First-principles data

At the HISS level, In on Si's site next to interstitial O in diamond cubic Si in Fd-3m (net spin 1 μB at charge 0 and 0 μB at charge -1) (remark: the pair isn't bound at some charges; one vibration describes it poorly; such barriers missed their lab check, and real ones can be far lower) shows a Marcus capture barrier (electron capture at charge 0) of 0.20 eV and a Marcus capture barrier (hole capture at charge -1) of 0.01 eV.
According to r²SCAN, the (Hᵢ + Ti_Hf) complex in monoclinic HfO₂ in P2₁/c (net spin moment: 0 μB for charge -1, 1 μB for charge -2, metastable defect configuration for charge -1) (remark: one charge is never the lowest (negative U); the pair isn't bound at some charges; such barriers missed their lab check, and real ones can be far lower) has a Marcus capture barrier (electron capture at charge -1) of 0.01 eV.
According to r²SCAN, the point defect Sb_Hf in ordered Hf₀.₅Zr₀.₅O₂ in Pc (net spin moment: 0 μB for charge -3, 1 μB for charge -4, metastable defect configuration for charge -4) (remark: one charge is never the lowest (negative U); the same atoms are lower as another defect; one charge would lose its carrier to a band; the host also self-traps holes; from an extrapolated curve; such barriers missed their lab check, and real ones can be far lower) has a Marcus capture barrier (hole capture at charge -4) of 2.26 eV.
At the HSE level, the (V_Si + Al_Si) complex in 4H-SiC in P6₃mc (Si_h–Si_k site pair, M(q = -2) = 3 μ_B, M(q = -3) = 2 μ_B) (remark: the spin is unsure; the pair isn't bound at some charges; such barriers missed their lab check, and real ones can be far lower) shows a Marcus capture barrier (electron capture at charge -2) of 0.00 eV.